DFT results

With DFT-PBEsol, we obtain for V₂MoMn (110) in Fm3̄m (d_slab = 10.4 Å) a mean density of states in a window of roughly ±0.2 eV centred on E_F of 0.913 states/eV per atom.

Calculations on the (110) surface of Cs2TaBr6 in Fm-3m (3.8 Å film) with DFT-PBEsol yield a mean density of states in a window of roughly ±0.2 eV centred on E_F of 1.561 states/eV per atom.

Calculations on MgZn₃SeTe₃ (010) in Cm (d_slab = 4.3 Å) with DFT-PBEsol yield an ionisation energy of 5.77 eV.

Calculations on Sn on the Zn site (next to 8 Mg and 4 Zn) in ordered Mg₀.₆₂₅Zn₀.₃₇₅ in C2/m (1 in every 12 substituted) with optB88-vdW yield a mean density of states in a window of roughly ±0.4 eV centred on E_F of 0.330 states/eV per atom.

With DFT (LDA), we obtain for Hf on the Bi site in BiRhF₆ in R3̄ (1 in every 4 substituted) a calculated largest E_g near the Fermi energy of 0.655 eV and a calculated occupied-unoccupied gap of 0.000 eV.

Calculations on ZnBi2F12 in P-1 with DFT (LDA) (remark: doubtful: it includes the strain energy of another functional's geometry) yield an E_form of -1.92 eV per atom.

Calculations on CaPtCuGa₂ (100) in P4/nmm (d_slab = 6.4 Å) with DFT (r2SCAN) yield an E_surf of 1.10 J/m2.

Calculations on L12 TaRh₃ (111) (d_slab = 13.3 Å) with optB88-vdW yield a work function of 5.30 eV.

As measured, Si (Fd-3m) has a smallest direct gap of 3.3 eV (298 K). With HISS, we obtain for diamond cubic Si in Fd-3m a calculated minimum vertical band gap of 3.714 eV.

With r2SCAN+D3(BJ)-ATM+SOC, we obtain for SrCuBi (112̄0) in P6₃/mmc (d_slab = 6.9 Å) an E_surf of 0.91 J/m2.

Calculations on neutral interstitial H in BaMnPF in P4/nmm (32-site supercell) with DFT-PBEsol yield a maximum host-atom displacement Δr_max of 0.116 Å.

With HSE06+D3(BJ), we obtain for Ta2Mo2SSe6I in Cm (middle pair) (remark: doubtful: the average over energy may be far from the value at the Fermi level itself, and can even change the other way) a mean density of states in a window of roughly ±0.4 eV centred on E_F of 0.276 states/eV per atom.

Calculations on Ti₄SiC₂S (112̄0) in P6̄m2 (d_slab = 6.2 Å) with DFT (r2SCAN) yield an E_surf of 2.37 J/m2.

Calculations on a neutral N vacancy defect (next to 5 Nb and 1 Ti) in Ti₃Nb₃C₂N₄ in Pm (relative to the pure elements, supercell of 24 atoms) with PET-OMat-S (machine-learned potential) yield a formation energy E_f of 1.66 eV.

Calculations on Au2Ag2GaSn7 in P1 (far pair) with rev-vdW-DF2 yield a mean density of states in a window of roughly ±0.4 eV centred on E_F of 0.430 states/eV per atom.

Calculations on Zn substituting for Al (site 2 of 2) in Al2B4N5As in R3 (1 in 8) with DFT (r2SCAN) yield an a-axis lattice constant of 5.000 Å, a lattice parameter c of 15.11 Å, a ⟨d⟩ from the doped site to its 4 NNs of 2.023 Å and a ΔV_atom/V_atom of 0.195 %.